DFT results

Crystal & System & Theory & Remark & Adsorption energy, defined as E(adsorbate/surface) − E(surface) − E(free adsorbate) [eV] & E_ads (vs. ½ O2) [eV] \\
\hline
atomic O adsorbed on bare hexagonal La2O3(0001) & coverage of 0.83 nm⁻² & HSE06-D3//r²SCAN+rVV10 & not checked against measurements & -2.71 & 0.01 \\